{"compound": "replacement of H2O in [YF3(H2O)4] by F⁻ to form [YF4(H2O)3]⁻ in aqueous solution", "method": "ωB97M-V/SMD//B3LYP-D4 with 12 explicit outer waters plus a DLPNO-CCSD(T) correction found without them", "remark": "the same calculation in ωB97M-V/SMD missed its lab check; the method's mean absolute error on like measurements is 2.3 log units", "log10 K_assoc at T = 25 °C": 3.1}
{"compound": "α-cristobalite SiO2(101) with 4.9 single silanols per nm²", "system": "reaction O-AlMe(OiPr)* + H → O-Al(OiPr)(CH2)* + H2 (hydrogen abstraction by a radical; following O-H* + AlMe2(OiPr) → O-AlMe(OiPr)* + CH4; the grafted Al is bonded to one O and one OH of the surface), 1.63 nm² cell", "method": "transition-state theory on r2SCAN+rVV10", "remark": "not checked against measurements", "log10 of the rate in s⁻¹ per unoccupied site for gas-phase reactant at 1 Torr crossing the barrier at 100 °C": 4.4, "log10 of the rate in s⁻¹ per unoccupied site for gas-phase reactant at 1 Torr crossing the barrier at 200 °C": 4.5, "log10 of the rate in s⁻¹ per unoccupied site for gas-phase reactant at 1 Torr crossing the barrier at 300 °C": 4.5, "log10 of the rate in s⁻¹ per unoccupied site for gas-phase reactant at 1 Torr crossing the barrier at 400 °C": 4.5}
{"compound": "monoclinic hafnium(IV) oxide", "system": "ruthenium substituting for hafnium, charge -3, spin 1/2, about C1 symmetry, nucleus: Ru with 4 O at 2.02 to 2.13 Å and 1 Hf at 2.67 Å, part of the defect and with the most spin", "method": "DD-PBE0 on HSE06 geometries", "remark": "not checked against measurements; this charge is never the stable one", "¹⁰¹Ru quadrupole coupling constant CQ [MHz]": -164}
{"compound": "substitutional nitrogen impurity (N_O) in amorphous In-Ga-Zn-O of composition In:Ga:Zn = 2:1:2", "system": "per-site values, averaged", "method": "HSE06 (relaxed in HSE06)", "remark": "a learned potential made the glass; not checked against measurements, and a related check on crystals missed; the RPA puts such levels lower in energy", "E_CBM - E(+/-) [eV]": 0.67}
{"compound": "manganese atom replacing hafnium in a free-standing 1T-HfS2 monolayer", "method": "rev-vdW-DF2", "remark": "such values missed their lab check", "E(2+/0) - E_VBM [eV]": -0.64, "E_CBM - E(2+/0) [eV]": 1.86, "Fermi-level position of the +2/0 charge-state transition, with the vacuum level as zero [eV]": -7.16}
{"compound": "Cu(111) (clean surface)", "system": "HfCl4 adsorbed on a full inhibitor layer of HCOOH (bound by HCOOH → CHO2* + ½ H2; 6.7 per nm²), less one molecule per cell,, A = 1.48 nm² per cell", "method": "transition-state theory on r2SCAN+rVV10", "remark": "not checked against measurements; with estimated vibrations", "Arrhenius activation energy Ea,des for desorption of the intact molecule, T = 250 °C [eV]": 2.15, "log10 of the pre-exponential for desorption of the adsorbed molecule without reaction, in s⁻¹, at 250 °C": 16.8, "log10 of the molecular desorption rate constant in s⁻¹ at 150 °C": -8.7, "log10 of the molecular desorption rate constant in s⁻¹ at 250 °C": -3.8, "log10 of the molecular desorption rate constant in s⁻¹ at 350 °C": -0.5}
{"compound": "amorphous In-Ga-Zn-O (In:Ga:Zn = 5:1:3)", "system": "O atom (neighbours Ga at 1.85 Å (which has 4 O), Zn at 1.97 Å (4 O), In at 2.11 Å (5 O), Zn at 2.46 Å (3 O); 3.19 Å from the defect) at an O vacancy (charge 0; the missing O was bonded to 2 In and 2 Zn; nearest metals Zn at 1.7 Å, Zn at 1.8 Å, In at 2.4 Å, In at 2.7 Å and Zn at 2.7 Å), spectrum broadened by 1 eV, photon energies calibrated using the experimental ZnO peak", "method": "LAK with a full core hole on r2SCAN geometries", "remark": "not checked against measurements; a learned potential made the glass", "O K-edge XANES peak cross-section (only peak) [Mb]": 1.13}
{"compound": "cubic boron monoarsenide", "system": "chromium substituting for boron, q = +1, S = 2/2, without phonon–carrier scattering, n_def = 1×10²⁰ cm⁻³", "method": "HSE06 (partly with r2SCAN force constants) + T-matrix and Boltzmann transport", "remark": "the same calculation in r2SCAN missed its lab check on dopants that give free carriers; leaves out scattering by the defect's spin or reorientation; from a small supercell, whose images affect the defect strongly", "lattice thermal conductivity at room temperature with a boundary scattering length of 20 nm [W/(m·K)]": 17.4, "lattice thermal conductivity at room temperature with a boundary scattering length of 100 nm [W/(m·K)]": 41.3, "lattice thermal conductivity at room temperature with a boundary scattering length of 1000 nm [W/(m·K)]": 71.2}
{"compound": "hydrogen interstitial defect in amorphous In-Ga-Zn oxide of metal composition In:Ga:Zn = 1:2:1", "system": "171-atom supercell, sample 1, EF at the CBM, referenced to ½H2", "method": "DFT (r2SCAN)", "remark": "a learned potential made the glass; not checked against measurements", "site-minimum formation energy, charge +1 [eV]": -1.04, "lowest formation energy over sites at charge -1, considering only hydride configurations at -1 [eV]": 0.59}
{"compound": "scandium monosilicide", "space_group": "#63", "method": "r2SCAN + defect scattering theory", "remark": "not checked against measurements; this defect holds the excess only above a site fraction of about 3e-10 at 400 °C", "residual resistivity per at.% excess Si (dilute limit, off-center Si on the Sc site as the compensating defect) [uOhm cm]": 40.7}
{"compound": "tetragonal (P42/nmc) Hf0.5Zr0.5O2 with Y on 12.5% of the cation sites, Ge on 6.25% of the cation sites and compensating vacancies on 3.12% of the O sites", "system": "stress-free, one quasi-random Hf13Zr13Y4Ge2O62 cell", "method": "DFT (LDA)", "remark": "not checked against measurements", "ε∞ (mean)": 5.17}
{"compound": "a-Al2O3 with an OH site density of 7.2 sites/nm²", "system": "reaction O-H* + Ru(EtCp)(NC4H4) → O-Ru(EtCp)* + pyrrole (Ru(EtCp)(NC4H4) = (ethylcyclopentadienyl)(pyrrolyl)ruthenium), surface cell area 1.11 nm², p = 10 Pa", "method": "transition-state theory on optB88-vdW//r2SCAN+rVV10", "remark": "r2SCAN+rVV10 missed its lab check on sticking probabilities; a lower path may exist; one patch of a glass that a learned potential made; the slab has a lower form", "log10 of the net turnover frequency in s⁻¹ at 150 °C, neglecting competing reactions": -6.6, "log10 of the net turnover frequency in s⁻¹ at 250 °C, neglecting competing reactions": -2.7, "log10 of the net turnover frequency in s⁻¹ at 350 °C, neglecting competing reactions": 0.0, "log10 of the net turnover frequency in s⁻¹ at 450 °C, neglecting competing reactions": 1.2}
{"compound": "the gas-phase dissociation CH3CO → CO + CH3", "system": "parent molecule: acetyl radical", "method": "B2GP-PLYP-D3(BJ)//ωB97X-D3(BJ)", "remark": "not checked against measurements", "BDE at 0 K [eV]": 0.47}
{"compound": "zinc-blende ZnS(110), with one H2S for each top Zn, a third of them split into SH and H", "system": "Cl atom (in Cl3Hf; bonded to Hf; one of 3 alike) of the adsorbed product of the step S-H* + HfCl4 → S-HfCl3* + HCl, adsorbed at a surface density of 0.82 × 10¹⁴ per cm²", "method": "PBEsol ΔSCF on r2SCAN+rVV10 geometries", "remark": "not checked against measurements; the surface is metastable, as it has a lower form; the product may have lower forms", "Cl 2p3/2 core-level shift (CLS) from the line of Cl bound to Hf in gas-phase HfCl4 [eV]": -2.73}
{"compound": "B in place of Al paired with Sc in place of Al at the 180° domain wall on (21-30) in wurtzite AlN", "system": "an IDB* with a kink every 2½ cells, whose step moves those kinks, charge 0, defect at (0.333, 0.667, 0) and (-0.667, -0.333, 0) of the non-polar parent's cell, one defect per 82 Å² of wall", "method": "PBEsol on r2SCAN+rVV10 geometries", "remark": "not checked against measurements", "binding energy between defect and domain wall, Eb > 0 for attraction [eV]": 0.240, "absolute domain-to-domain energy difference of the defect [eV]": 0.000}
{"compound": "HfO2 on (001)-oriented Si", "system": "O vacancy (charge +1; spin moment 1 μB; 0.9 Å into the amorphous HfO2 from the interface; nearest its centre are Si at 1.7 Å, Hf at 2.0 Å and O at 2.4 Å) in a stack", "method": "PBEsol on HSE06 geometries", "remark": "atoms' shifts narrowly missed their lab check; one small model of the interface", "initial-state contribution to the defect-induced Si 2p binding-energy shift of an atom 3.0 Å from the defect's center [eV]": 0.43, "initial-state contribution to the defect-induced O 1s binding-energy shift of an atom 3.4 Å from the defect's center [eV]": 0.20, "initial-state contribution to the defect-induced O 1s binding-energy shift of an atom 3.5 Å from the defect's center [eV]": 0.29, "initial-state contribution to the defect-induced Hf 4f binding-energy shift of an atom 3.5 Å from the defect's center [eV]": 0.01, "initial-state contribution to the defect-induced O 1s binding-energy shift of an atom 3.6 Å from the defect's center [eV]": 0.23, "initial-state O 1s core-level shift (CLS) in binding energy due to the defect for a single atom at 3.7 Å from its centre (lower in value of 2 inequivalent sites there) [eV]": 0.09}